Simulation summary

transition-state theory on HSE06-D3(BJ)//r²SCAN+rVV10 with a ωB97M-V cluster correction predicts that the reaction O-WCl4* + H2 → O-WHCl3* + HCl (co-reactant's ligand exchange; following O-H* + WCl5 → O-WCl4* + HCl; the grafted W is bonded to one O and one OH of the surface) on α-cristobalite SiO2(101) with 4.9 single silanols per nm² (1.63 nm² cell) (remark: r2SCAN+rVV10 missed its lab check on barriers) has a log10 of the rate of crossing the barrier in s⁻¹ (from the gas at 1 Torr, per free site, 100 °C) of -9.8, a log10 of the rate of crossing the barrier in s⁻¹ (from the gas at 1 Torr, per free site, 200 °C) of -6.7, a log10 of the rate of crossing the barrier in s⁻¹ (from the gas at 1 Torr, per free site, 300 °C) of -4.8 and a log10 of the rate of crossing the barrier in s⁻¹ (from the gas at 1 Torr, per free site, 400 °C) of -3.4.
r2SCAN gives Si on Zn's site next to interstitial H in wurtzite ZnO (space group P63mc) (net spin 1 μB at charge +2 and 0 μB at charge +1) (remark: one charge is never the lowest (negative U); the pair isn't bound at some charges; such energies were too low in their lab check) a vertical emission energy if radiative (electron capture at charge +2) of 0.10 eV and a vertical photoionization energy (hole release from charge +2) of 1.16 eV.
HSE06 on r²SCAN geometries gives a Zn atom (bonded to 5 O at 2.02 to 2.27 Å) in amorphous oxide with a metal composition of In:Ga:Zn = 10:1:1 (quenched sample no. 6, free of defects) (remark: such values missed their lab check; a learned potential made the glass) a quadrupole coupling C_Q of ⁶⁷Zn of 16.7 MHz.
r²SCAN+rVV10 predicts that cubic zinc-blende GaN with 16.7% of the cations substituted by Sr and 16.7% by Ti (zero stress, one Ga₃₂Sr₈Ti₈N₄₈ special quasirandom structure (SQS)) has a volume per cation site of 25.47 Å³.
PBEsol on HSE06 geometries gives a substitutional tungsten impurity at the hafnium site neighboring a substitutional lutetium impurity at the hafnium site in monoclinic HfO₂ (space group P2₁/c) (charge -1, spin 1, about C1 symmetry, nucleus: Lu with 7 O at 2.15 to 2.35 Å, part of the defect, 3.3 Å from the atom with the most spin) (remark: the isotropic part lacks core polarization) an isotropic ¹⁷⁵Lu hyperfine coupling a of 14.1 MHz and an axial ¹⁷⁵Lu hyperfine coupling b (A∥ = a + 2b) of 0.68 MHz.
r2SCAN gives an O atom (bonded to 1 In, 1 Ga and 2 Zn; 3.86 Å from the defect) at interstitial H (charge -1; as a hydroxyl; nearest metals Zn at 2.4 Å, Ga at 2.5 Å, In at 2.6 Å, Zn at 2.7 Å and Zn at 2.7 Å) in amorphous oxide with a metal composition of In:Ga:Zn = 1:4:1 (remark: such values missed their lab check; a learned potential made the glass; it may ionize in a larger cell; metals trap two of the electrons, and in HSE06 such forms are almost never as stable as charge +1; the sign means little, as η is near 1) a quadrupole coupling C_Q of ¹⁷O of -1.59 MHz and a field-gradient asymmetry η of 0.98.
HSE06 predicts that substitutional magnesium neighboring substitutional boron in diamond (C) (charge 0, spin 1/2, about Cs symmetry, nucleus: Mg with 11 C at 1.87 to 2.59 Å and 1 B at 1.88 Å, part of the defect, 1.92 Å from the atom with the most spin) (remark: the isotropic part lacks core polarization) has a principal ²⁵Mg hyperfine value (smallest in size) of 6.13 MHz, a principal ²⁵Mg hyperfine value (middle in size) of 23.1 MHz and a principal ²⁵Mg hyperfine value (largest in size) of 24.4 MHz.
r²SCAN with half a core hole gives an O atom (neighbours Ga at 1.80 Å (which has 4 O), Ga at 1.86 Å (4 O), In at 2.22 Å (5 O)) in indium gallium oxide (amorphous, 1 In per 2 Ga) (pristine structure from quench run 8, 1 eV line broadening, absolute energy scale set by the measured peak of ZnO) (remark: not checked against measurements; a learned potential made the glass) a peak cross-section of the O K-edge absorption (1st of 2 peaks) of 0.83 Mb and a peak cross-section of the O K-edge absorption (2nd of 2 peaks) of 1.27 Mb.
rev-vdW-DF2 predicts that the reaction NiCp(NO)* → Ni(cyclo[CCHCHCHCH])(NO)* + H* on Si-terminated NiSi2(111) precovered with 5.2 CH3 per nm² (supercell area of 1.15 nm²) (remark: this method missed its lab check on clean surfaces' barriers; it binds differently on the clean surface) has an energy of the transition state less that on the clean surface, both relative to the gas of 0.74 eV.
harmonic transition-state theory on optB88-vdW//rev-vdW-DF2 gives the reaction Ir(C2H4)2(acac)* + O* → Ir(CH3C(O)CHC(CH2)O)(C2H4)2* + OH* on Ir(100) (acac: acetylacetonate) (remark: the same calculation in rev-vdW-DF2 missed its lab check on barriers) a log10 of the forward rate constant in s⁻¹ (200 °C, per site at unit coverages) of 5.4, a log10 of the forward rate constant in s⁻¹ (300 °C, per site at unit coverages) of 6.5 and a log10 of the forward rate constant in s⁻¹ (400 °C, per site at unit coverages) of 7.2.
PBEsol on HSE06 geometries predicts that Si on Ga's site next to a vacancy of P in zinc-blende GaP (space group F-43m) (charge +1, spin 1/2, about Cs symmetry, nucleus: Ga with 4 P at 2.36 to 2.37 Å, 7.66 Å from the atom with the most spin, mean of 2 alike) (remark: this charge is never the stable one) has a net spin on the atom (in its Voronoi cell) of 0.010 electrons.
RPBE ΔSCF on r²SCAN+rVV10 geometries gives a Si atom (bonded to 2 H and 2 N, and to 3 Ru of the surface) of intact adsorbed SiH2(NEt2)2 on Ru(0001)-(1×1)-H with H in all fcc hollows (coverage 0.63 × 10¹⁴ cm⁻²) (remark: its lab check passed, but had no case like this; at best metastable, as a reacted form is lower) a core-level Si 2p3/2 binding energy (from the Fermi level, calibrated to one measured line) of 100.61 eV.
HSE06 predicts that interstitial O near the interface of Al2O3 on cation-terminated In0.5Ga0.5As(001) (6.0 Å into the In0.5Ga0.5As from interface 2, the lower cation-terminated (001) face of In0.5Ga0.5As against Al2O3, bonded to 1 As + 1 Ga + 1 In at charge +2, bonded to 2 Ga + 2 In at charge -2) (remark: one site in one model; its depth differs with its charge; this method missed its lab check) has an effective correlation energy U (charge +1) of -0.42 eV.
ωB97M-V/C-PCM//B3LYP-D4 gives the wet-etch step in which aqueous NH₂O⁻ cleaves Si(OH)₃-H at the Si-H bond (3 additional explicit water molecules, 1 M etchant, associative pathway, not the lowest path found) (remark: this method missed its lab check) a Gibbs energy barrier at 25 °C (largest rise from the reactants or any minimum reached first) of 65.2 kJ/mol.
r2SCAN gives AlSb:Si (F-43m, N_Si = 2.7×10²⁰ cm⁻³, 1.56% of Al sites) (periodic doping, neutral charge state, lattice vectors held at pristine r2SCAN+rVV10 values, SOC off) (remark: not checked against measurements; one dopant per cell can't show mixed charge states) a number of free carriers per dopant in the host's bands of 0.00.
ωB97X-D3(BJ) gives the gas-phase abstraction Ti(N(CH3)2)2Cl2 + H → Ti(N(CH3)2)2Cl + HCl an activation entropy at 298 K and 1 bar (from separated reactants, doublet path) of -88.9 J/(mol K) and a zero-point contribution to the activation enthalpy (from separated reactants, doublet path) of 1.2 kJ/mol.
r2SCAN gives hydrogen at an interstitial site in bixbyite Sc₂O₃ (charge -1, C3 symmetry, atom: the defect's H, with 4 Sc and 6 O as neighbours) an on-site force constant (stiffest axis, with all other atoms held) of 5.64 eV/Å², an on-site force constant (middle axis, with all other atoms held) of 5.62 eV/Å², an on-site force constant (softest axis, with all other atoms held) of 3.13 eV/Å² and a harmonic zero-point energy with H less that with D of 61 meV.
harmonic transition-state theory on optB88-vdW//rev-vdW-DF2 gives the Co(PF₃)₃* fragmentation step giving Co(PF₃)₂* + PF₃* on a CoSi₂(110) slab with an Co/Si mixed termination (remark: the same calculation in rev-vdW-DF2 missed its lab check on barriers) a log10 of the forward rate constant in s⁻¹ (200 °C) of 4.3, a log10 of the forward rate constant in s⁻¹ (300 °C) of 5.7, a log10 of the forward rate constant in s⁻¹ (400 °C) of 6.8 and a log10 of the backward rate constant in s⁻¹ (300 °C, per site at unit coverages) of 2.8.
HSE06 gives Pb on Si's site in HfSiO4 (space group I41/amd) (remark: this charge state isn't settled) a distance from the Pb atom to its nearest neighbour, O (charge +4) of 1.95 Å, a displacement of the Pb atom from the lattice site (charge +4) of 1.62 Å, a distance from the Pb atom to its nearest neighbour, O (charge +3) of 1.93 Å, a displacement of the Pb atom from the lattice site (charge +3) of 1.34 Å, a distance from the Pb atom to its nearest neighbour, O (charge 0) of 1.92 Å and a displacement of the Pb atom from the lattice site (charge 0) of 0.15 Å.
r2SCAN predicts that Ga-doped Si₃Ge (P-4m2, 1.56% of Ge sites substituted, 1.9×10²⁰ cm⁻³) (ordered alloy, neutral dopants in a periodic supercell, undoped r2SCAN lattice parameters, without SOC) (remark: not checked against measurements) has a Fermi level below the valence band edge of 0.117 eV and a Fermi level below the conduction band edge of 0.643 eV.
RPBE predicts that Co substituting for Ni at the NiAl(110)/Ta-terminated WC-type TaN(0001) coincidence interface (1.51 nm² of interface per solute atom, surface cell ratio 13:20, relative rotation 16.1°, residual TaN strain 1.5% / -0.6%) (remark: the same calculation in r2SCAN missed its lab check; an idealized interface, with no sites tried inside the TaN; the conductor would break within itself first) has a Rice-Wang change in the work of separation per solute atom (negative if embrittling) (solute on the TaN fracture surface) of 0.76 eV.
harmonic transition-state theory on r²SCAN+rVV10//rev-vdW-DF2 predicts that the decomposition of surface-bound HCOOH to surface-bound HCOO and H on Mo(321) with 7.2 coadsorbed Cl atoms per nm² (supercell area of 1.11 nm²) (remark: the same calculation in rev-vdW-DF2 missed its lab check on clean surfaces' barriers) has a log10 of the backward rate constant in s⁻¹ (300 °C, per site at unit coverages) of 2.8.
B3LYP-D4/C-PCM predicts that the 2nd intermediate of water cleaving the Si–O bond of Si(OH)F₂–OSiH₃ (cluster model, SiO₂) in aqueous solution (4 further explicit waters, in pure water, associative path; at this point: adduct) has a Si-O distance (bond to the leaving group) of 1.662 Å.
r2SCAN gives a substitutional carbon impurity at the nitrogen site in c-BN (+1 charge state, C_3v configuration) (remark: the structure may be metastable in r2SCAN) a mean distance from C to 3 B neighbours (for the defect's C) of 1.551 Å and a net spin moment of 0 μB.